Simulation summary

An O atom (bonded to 1 In and 2 Ga at 1.83 to 2.16 Å) (the lower in coupling of 2 such) in a-InGaZnO4 (cooling rate 3 K/ps) (pristine structure from quench run 1) was studied in LAK on r2SCAN geometries (remark: such values missed their lab check; a learned potential made the glass), where its ¹⁷O quadrupolar coupling constant C_Q equals 3.86 MHz. An O atom (bonded to 2 Ga; to 3 Ga without the defect; 3.74 Å from the defect) at interstitial H (charge -1; as a hydroxyl; nearest metals Ga at 2.4 Å, Ga at 2.4 Å, Ga at 2.8 Å, Ga at 3.0 Å and Ga at 3.3 Å) in amorphous-phase Ga2O3 was studied in r2SCAN (remark: such values missed their lab check; a learned potential made the glass; metals trap two of the electrons, and in HSE06 such forms are almost never as stable as charge +1; includes a lasting rearrangement of the glass), where its ¹⁷O quadrupolar coupling constant C_Q equals 5.05 MHz and its electric-field-gradient (EFG) asymmetry η equals 0.60. An O atom (bonded to 2 Ga and 1 Zn at 1.83 to 2.03 Å) in a-InGaZnO (In:Ga:Zn = 1:2:1) (pristine structure from quench run 4) was studied in LAK on r2SCAN geometries (remark: such values missed their lab check; a learned potential made the glass), where its ¹⁷O quadrupolar coupling constant C_Q equals -5.16 MHz. Within HSE06 on r2SCAN geometries, an O atom (bonded to 2 In and 1 Ga; 3.66 Å from the defect) at an O vacancy (charge 0; the missing O was bonded to 3 In and 1 Ga; nearest metals Ga at 1.5 Å, In at 1.8 Å, In at 2.3 Å, In at 2.8 Å and In at 3.8 Å) in a-InGaZnO (In:Ga:Zn = 4:1:1) (remark: such values missed their lab check; a learned potential made the glass) is found to have a ¹⁷O quadrupolar coupling constant C_Q of 5.03 MHz. Within HSE06 on r2SCAN geometries, an O atom (bonded to 2 In and 1 Ga at 1.84 to 2.12 Å) in a-InGaZnO (In:Ga:Zn = 2:1:1) (pristine structure from quench run 7) (remark: such values missed their lab check; a learned potential made the glass) is found to have a ¹⁷O quadrupolar coupling constant C_Q of 5.51 MHz. Within r2SCAN, an O atom (neighbours Ga at 1.83 Å (which has 4 O), In at 2.18 Å (5 O), In at 2.21 Å (5 O); 2.43 Å from the defect) at interstitial H (charge -1; as H on metal; nearest metals Ga at 1.6 Å, In at 2.5 Å, In at 2.7 Å, Ga at 3.2 Å and Ga at 3.3 Å) in a-InGaZnO (In:Ga:Zn = 3:2:1) (remark: such values missed their lab check; a learned potential made the glass; usually not the lowest form at this charge; includes a lasting rearrangement of the glass) is found to have a ¹⁷O quadrupolar coupling constant C_Q of 6.87 MHz and an electric-field-gradient (EFG) asymmetry η of 0.29. An O atom (bonded to 2 In, 1 Ga and 1 Zn; 3.02 Å from the defect) at an O vacancy holding one H (charge +1; as H on metal; the missing O was bonded to 1 In, 1 Ga and 2 Zn; nearest metals In at 2.0 Å, Zn at 2.3 Å, Zn at 2.4 Å, Ga at 2.7 Å and Zn at 3.5 Å) in amorphous In-Ga-Zn oxide (In:Ga:Zn = 1:1:2) was studied in LAK on r2SCAN geometries (remark: such values missed their lab check; a learned potential made the glass; includes a lasting rearrangement of the glass), where its ¹⁷O quadrupolar coupling constant C_Q equals -3.57 MHz. Within r2SCAN, an O atom (bonded to 4 In; 3.23 Å from the defect) at an O vacancy (charge 0; the missing O was bonded to 3 In; nearest metals In at 1.9 Å, In at 2.0 Å, In at 2.3 Å, In at 3.5 Å and In at 3.8 Å) in a-InGaZnO (In:Ga:Zn = 10:1:1) (remark: such values missed their lab check; a learned potential made the glass; it may ionize in a larger cell) is found to have a ¹⁷O quadrupolar coupling constant C_Q of 1.81 MHz and an electric-field-gradient (EFG) asymmetry η of 0.15. An O atom (bonded to 4 In at 2.10 to 2.22 Å) in amorphous In2O3 (defect-free, quenched sample 3) was studied in r2SCAN with semicore states (remark: such values missed their lab check; a learned potential made the glass), where its ¹⁷O quadrupolar coupling constant C_Q equals 1.92 MHz. Within r2SCAN, an O atom (bonded to 1 Ga and 2 Zn at 1.82 to 2.08 Å) in amorphous In-Ga-Zn oxide (In:Ga:Zn = 1:1:4) (defect-free, quenched sample 1) (remark: such values missed their lab check; a learned potential made the glass) is found to have a ¹⁷O quadrupolar coupling constant C_Q of 3.51 MHz and an electric-field-gradient (EFG) asymmetry η of 0.65.